Calculations on interstitial hydrogen in amorphous InGaZnO4 quenched at 3 K/ps (168-atom sample no. 8, Fermi level at the conduction band minimum, against ½H2) with HSE06 (relaxed in HSE06) (remark: a learned potential made the glass; the activation energy is too high, to judge by measurements) yield a formation energy of the most stable site plus percolation barrier for migration, charge +1 of 0.33 eV.
Calculations on interstitial H in non-crystalline In-Ga oxide of metal ratio In:Ga = 1:2 (180-atom sample no. 3, Fermi level at the conduction band minimum, against ½H2) with hybrid DFT (HSE06) (remark: a learned potential made the glass; the activation energy is too high, to judge by measurements) yield a formation energy of the most stable site plus percolation barrier for migration, charge +1 of 0.42 eV.